{"formula": "polar orthorhombic (Pca21) ZrO₂ with Y on 12.5% of the cation sites and Mo on 6.25% of the cation sites", "case": "zero stress, single Zr₂₆Y₄Mo₂O₆₄ SQS, single domain, axis 1 ∥ long axis, axis 3 ∥ P (fluorite reference)", "xc": "r2SCAN+rVV10", "remark": "not checked against measurements", "elastic constant C44 [GPa]": 78, "elastic constant C55 [GPa]": 69, "elastic constant C66 [GPa]": 104}
{"formula": "4H-SiC", "sg": "P63mc", "case": "Be on Si's site next to interstitial H, on the quasi-cubic site of Si, net spin 1 μB at charge 0 and 0 μB at charge -1, in a metastable form at charge -1", "xc": "DD-r2SCAN + one-dimensional multiphonon theory with HSE06 coupling", "remark": "from an extrapolated curve; near or past the s-wave limit, so it only shows fast capture; such values missed their lab check badly, and real capture can be far faster", "direct multiphonon capture cross-section at 300 K (hole capture at charge -1) [cm²]": 1.6e-12}
{"formula": "pre-reaction complex for Mo(CO)₅ + Si(OH)(OSiH₃)₃ → MoH(OSi(OSiH₃)₃)(CO)₅ in the gas phase", "case": "singlet; second reactant: a molecular model of a lone silanol; surface modeled: silica", "xc": "ωB97X-D3(BJ)", "entropy at 298 K and 1 bar relative to the separated reactants [J/(mol K)]": -193.4, "total Hirshfeld charge on the first reactant's atoms [e]": -0.11}
{"formula": "[MoO₂(H₂O)₄]2+ in water", "case": "distorted octahedral structure, 2S + 1 = 1", "xc": "ωB97M-V/SMD//B3LYP-D4 with no outer waters", "HOMO energy [eV]": -12.214, "LUMO energy (may be a diffuse state) [eV]": -1.500, "continuum solvation energy [kJ/mol]": -1042.8, "dipole moment (about the center of mass) [D]": 14.64}
{"formula": "cyclo[CH(SiCl)CHCHCHCH] adsorbed on Mo/Si-terminated tetragonal MoSi2(110)", "xc": "r2SCAN+rVV10//rev-vdW-DF2", "remark": "the same calculation in rev-vdW-DF2 missed its lab check", "formation energy (against HCl(g), SiH4(g), CH4(g) and H2(g)) [eV]": 3.72}
{"formula": "β-Ga2O3", "sg": "C2/m", "case": "Si on Ga's site next to a vacancy of Ga, in its lowest form at each charge", "xc": "HSE06", "remark": "not checked against measurements", "change in formation energy at a hydrostatic volume change of -1.5% (charge -2, Fermi level at the valence band top) [meV]": -85, "change in formation energy at a hydrostatic volume change of +1.5% (charge -2, Fermi level at the valence band top) [meV]": 66, "change in formation energy at -2% biaxial strain in the (001) plane (charge -2, Fermi level at the valence band top) [meV]": -459, "change in formation energy at +2% biaxial strain in the (001) plane (charge -2, Fermi level at the valence band top) [meV]": 98, "change in formation energy at -1% strain under uniaxial stress along [100] (charge -2, Fermi level at the valence band top) [meV]": 83, "change in formation energy at +1% strain under uniaxial stress along [100] (charge -2, Fermi level at the valence band top) [meV]": -99}
{"formula": "bare W(110) surface", "case": "reaction [C5H4N]* + MoF6 → F* + [C5H4N]MoF5* at a full inhibitor layer of pyridine (bound by pyridine → C5H4N* + ½ H2; 4.7 per nm²), slab cell with a surface area of 1.48 nm²", "xc": "r2SCAN+rVV10", "remark": "not checked against measurements", "reaction energy (from the separated reactants to the adsorbed products) [eV]": -1.28}
{"formula": "alpha-quartz silica", "sg": "P3₂21, No. 154", "case": "defect pair of Ga incorporated on the Si sublattice and a H interstitial defect, total magnetic moment 1 μB for q = -1 and 0 μB for q = -2, metastable configuration at q = -2", "xc": "HISS", "remark": "it has rearranged away from the named sites; one charge is never the lowest (negative U); the pair isn't bound at some charges; such barriers missed their lab check, and real ones can be far lower", "classical capture barrier from the configuration-coordinate curves (electron capture at charge -1) [eV]": 0.12, "Marcus capture barrier (electron capture at charge -1) [eV]": 0.07}